Task: estimate the r²SCAN result for a Ga atom (bonded to 5 O; 3.84 Å from the defect) at interstitial H (charge -1; as H on metal; nearest metals Ga at 1.5 Å, Ga at 2.3 Å, Ga at 2.9 Å, Ga at 3.3 Å and In at 3.4 Å) in amorphous In-Ga oxide (In:Ga = 1:5) (remark: not checked against measurements; a learned potential made the glass; usually not the lowest form at this charge; without the cell's charged background, about 0.2 eV higher per unit of positive charge; with the core hole its sign may differ).
Answer: initial-state Ga 1s binding-energy shift (relative to its element's mean in the defect-free film) 0.08 eV and initial-state Ga 1s binding-energy shift (relative to the same atom without the defect) 0.06 eV

Q: What does r²SCAN give for a Ga atom (bonded to 4 O; 2.82 Å from the defect) at an O vacancy holding one H (charge +1; as H on metal; the missing O was bonded to 2 Ga and 1 Zn; nearest metals Ga at 1.8 Å, Zn at 2.0 Å, Ga at 2.8 Å, Ga at 3.5 Å and Ga at 3.6 Å) in gallium zinc oxide (amorphous, 1 Ga per 1 Zn) (remark: not checked against measurements; a learned potential made the glass; without the cell's charged background, about 0.2 eV higher per unit of positive charge; with the core hole its sign may differ)?
A: The initial-state Ga 1s binding-energy shift (relative to its element's mean in the defect-free film) is 0.72 eV and the initial-state Ga 1s binding-energy shift (relative to the same atom without the defect) is 0.30 eV.